Simulation summary

Compound	Functional	Remark	Result
C69H13Si11O7 glass (ρ = 2.649 g/cm³)	r2SCAN	a learned potential made the glass	static dielectric constant 16.5
non-crystalline Fe72B19Ta9	r2SCAN	a learned potential made the glass	density 8.719 g/cm³; mean coordination 12.2; mean bond length 2.512 Å; formation energy 0.0293 eV/atom
66.3HfO2–30.1SiO2–3.6Al2O3 glass (mol%)	r²SCAN+rVV10	a learned potential made the glass	density 7.043 g/cm³; Young's modulus 132 GPa; mean coordination of the cations 5.53; mean bond length 1.987 Å; formation energy -3.45 eV/atom
amorphous C54Si36H10 at 2.649 g/cm³	r2SCAN	a learned potential made the glass	static dielectric constant 11.0